Simulation summary

| Formula | System | Functional | Remark | O 1s binding energy shift in the initial-state approximation, relative to the O mean in the pristine film [eV] | O 1s BE shift (initial state only, same atom, defective minus pristine) [eV] |
|---|---|---|---|---|---|
| amorphous InGaZnO4 | O atom (bonded to 1 In, 1 Ga and 1 Zn; 2.77 Å from the defect) at interstitial H (charge -1; as H on metal; nearest metals In at 1.8 Å, Zn at 2.0 Å, Ga at 2.9 Å, Ga at 3.0 Å and Ga at 3.2 Å) | r2SCAN | not checked against measurements; a learned potential made the glass; usually not the lowest form at this charge; includes a lasting rearrangement of the glass; without the cell's charged background, about 0.2 eV higher per unit of positive charge; with the core hole its sign may differ | 0.04 | -0.18 |